We ran r2SCAN+rVV10 on Ra2SiPo2S2 [#11] and found that its enthalpy of formation is -1.45 eV atom⁻¹. We ran r2SCAN+rVV10 on KLiHgBr4 [#11] and found that its enthalpy of formation is -1.26 eV atom⁻¹. When Y2InBi [#63] is calculated with r2SCAN+rVV10, the enthalpy of formation is -0.86 eV atom⁻¹. When TaAl3 [#59] is calculated with r²SCAN, the enthalpy of formation is -0.34 eV atom⁻¹. Measurements on TaAl3 (I4/mmm) find a formation enthalpy of -95.3 kJ/mol (298 K, Knudsen effusion mass spectrometry). We ran r2SCAN+rVV10 on Sc4SbTe3 [#65] and found that its enthalpy of formation is -1.27 eV atom⁻¹. When MnRh4CuIn2 [#123] is calculated with r²SCAN, the enthalpy of formation is -0.38 eV atom⁻¹. We ran r²SCAN on Ti2Co6C [Fm-3m] and found that its enthalpy of formation is -0.21 eV atom⁻¹. When Rh3Cu2Sb [#164] is calculated with r²SCAN, the enthalpy of formation is -0.21 eV atom⁻¹.